Simulation summary

According to r²SCAN with spin–orbit coupling + a Boltzmann size-effect model, NbRh3 (P6_3/mmc, hexagonal) (monocrystalline, zero surface specularity, mean over crystallographic orientations) (remark: not checked against measurements; its bulk resistivity comes from a calculation that missed its lab check) has a thin-film resistivity at 295 K and 5 nm thickness of 21.1 μΩ-cm, a thin-film resistivity at 295 K and 10 nm thickness of 16.3 μΩ-cm, a thin-film resistivity at 295 K and 20 nm thickness of 13.7 μΩ-cm and a thin-film resistivity at 295 K and 50 nm thickness of 12.2 μΩ-cm.
According to r2SCAN, hydrogen in an interstitial position neighboring oxygen in an interstitial position in Si-I (charge -1, Cs symmetry, local vibrational mode: the 5th highest of 5, mostly of atoms other than the defect's H and O) has an isotopic shift in harmonic frequency when the defect's ¹⁶O is replaced by ¹⁸O of -1.2 cm^-1.